Computed values

We ran r²SCAN+rVV10 on Ni(111) on top of BaO-terminated cubic perovskite-type BaTiO3(001) and found that its spacing is 2.35 Å.
When Au(111) on top of TiO2(101) (rutile type) is calculated with r²SCAN+rVV10, the spacing is 2.36 Å.
When Ir(001) on top of HfO2(111) (baddeleyite type) is calculated with r²SCAN+rVV10, the spacing is 1.77 Å.
We ran r²SCAN+rVV10 on CoAl(110) on top of fluorite-type SrF2(111) and found that its spacing is 2.18 Å.
When Pt(111) on top of olivine-type BeAl2O4(100) is calculated with r²SCAN+rVV10, the spacing is 2.09 Å.
We ran r²SCAN+rVV10 on Au(001) on MgWO4(010) (wolframite structure) and found that its spacing is 2.48 Å.
We ran r²SCAN+rVV10 on Pd(111) on WO3(−101) (monoclinic tungsten trioxide structure) and found that its spacing is 1.80 Å.
When In(101) on top of scheelite-type PbWO4(101) is calculated with r²SCAN+rVV10, the spacing is 2.72 Å.
When W(110) on top of B-type pentoxide-type Nb2O5(100) is calculated with r²SCAN+rVV10, the spacing is 1.45 Å.
When TiAl(101) on top of HfO2(101) (tetragonal zirconia type) is calculated with r²SCAN+rVV10, the spacing is 1.17 Å.
When Re(0001) on MgWO4(010) (wolframite structure) is calculated with r²SCAN+rVV10, the spacing is 2.17 Å.
When RuAl(110) on top of Al2O3(0001) (corundum type) is calculated with r²SCAN+rVV10, the spacing is 2.02 Å.
We ran r²SCAN+rVV10 on Al(111) on Mg-ended KMgF3(001) (cubic perovskite structure) and found that its spacing is 2.45 Å.
We ran r²SCAN+rVV10 on Pd(111) on top of rock salt-type BaO(110) and found that its spacing is 2.32 Å.
When Ir(001) on CaZrO3(001) (orthorhombic perovskite structure) is calculated with r²SCAN+rVV10, the spacing is 2.02 Å.
We ran r²SCAN+rVV10 on Rh(001) on top of monoclinic tungsten trioxide-type WO3(001) and found that its spacing is 1.61 Å.
We ran r²SCAN+rVV10 on Au(111) on top of SiO2(0001) (quartz type) and found that its spacing is 3.17 Å.
When Cu3Au(111) on top of K-terminated cubic perovskite-type KMgF3(001) is calculated with r²SCAN+rVV10, the spacing is 3.08 Å.
We ran r²SCAN+rVV10 on Cr(110) on TiO2(101) (rutile structure) and found that its spacing is 1.34 Å.
We ran r²SCAN+rVV10 on Pt(111) on top of ZrO2(100) (polar orthorhombic hafnia type) and found that its spacing is 1.92 Å.
When CuPd(110) on top of rhombohedral trifluoride-type AlF3(10−10) is calculated with r²SCAN+rVV10, the spacing is 2.51 Å.
We ran r²SCAN+rVV10 on Ni(111) on top of TiO2(110) (rutile type) and found that its spacing is 1.68 Å.
We ran r²SCAN+rVV10 on Ir(111) on BeAl2O4(101) (olivine structure) and found that its spacing is 1.75 Å.
We ran r²SCAN+rVV10 on Pt(001) on top of GeO2(100) (rutile type) and found that its spacing is 2.32 Å.